DFT results

According to PBEsol on HSE06 geometries, an O interstitial in cubic indium sesquioxide (charge -1, spin 1/2, about C1 symmetry, nucleus: In with 7 O at 2.18 to 2.43 Å, 2.43 Å from the atom with the most spin) (remark: this charge is never the stable one) has a NQCC of ¹¹⁵In of 117 MHz and a net spin within the atom's Voronoi cell of -0.003 electrons.
At the PBEsol on HSE06 geometries level, a N atom occupying an O lattice site in InGaZnO₄ (IGZO) (space group P2/m, no. 10) (Ga and Zn ordered in rows, charge 0, spin 1/2, on the O site with 2 Ga and 2 Zn at a mean 2.03 Å, about Cs symmetry, nucleus: In with 6 O at 2.14 to 2.22 Å, 3.22 Å from the atom with the most spin) shows a NQCC of ¹¹⁵In of 147 MHz and a net spin within the atom's Voronoi cell of -0.001 electrons.